Calculated properties

r2SCAN gives the Σ3 (110) twist grain boundary in bcc Fe (remark: r2SCAN probably overstates its magnetism) a shortest Fe–Fe interatomic distance of 2.45 angstrom.